Calculations on the (110) surface of MgPtAgGa (F-43m) (11.1 Å film) with DFT (PBEsol) yield an electronic density of states near the Fermi level (within about 0.2 eV) of 0.364 states/eV per atom.

With HSE06 hybrid DFT, we obtain for ordered Sr0.5Ca2.5Zn2 (P4/mmm, No. 123) an electronic density of states near the Fermi level (within about 0.2 eV) of 0.692 states/eV per atom.